When Si(110)/SiO2 interface model A with S hopping via Si³⁺-O-Si³⁺ (site 29, θ(Si-O-Si) = 150°) is calculated with hybrid DFT (HSE06), the migration barrier is 0.56 eV. When O hopping along Si⁰-Si²⁺-O at a Si(001)/SiO2 interface, model A (entry 35: Si-Si 2.37 Å, Si-O-Si 142°) with charge +1 is calculated with hybrid DFT (HSE06), the migration barrier is 6.56 eV.